{"compound": "KNa4I5", "space_group": "Immm", "system": "(100) surface, 4.6 Å film", "method": "r2SCAN+D3(BJ)-ATM", "ionization potential [eV]": 5.9}
{"compound": "tetragonal NaAlSe2 (sodium aluminum selenide)", "space_group": "I-42d", "system": "(110) surface plane, thickness t = 4.7 Å", "method": "MVS", "calculated E_g (direct) [eV]": 4.151}
{"compound": "orthorhombic chrome carbide(110) slab", "space_group": "Cmcm", "system": "thickness t = 10.7 Å", "method": "DFT (LDA)", "density of states within about 0.2 eV of the Fermi energy [states/eV per atom]": 0.871}
{"compound": "rhombohedral Ca2LuSbO6(11-20) slab", "space_group": "R-3", "system": "thickness t = 8.6 Å", "method": "PBEsol+D3", "EA [eV]": 3.3}